First-principles data

ωB97X-V run on post-reaction complex for the gas-phase ligand metathesis MoH2Cl3 + AlH3 → MoH3Cl2 + AlH2Cl, spin-1/2 state finished: Mo–Al bond length (additional bond between the reactants) = 2.95 Å, Mayer bond order for the additional inter-reactant Mo-Al bond = 0.26, Mo–H bond length (additional bond between the reactants) = 1.81 Å, Mayer bond order for the additional inter-reactant Mo-H bond = 0.50, Cl–Al bond length (additional bond between the reactants) = 2.27 Å, Mayer bond order for the additional inter-reactant Cl-Al bond = 0.64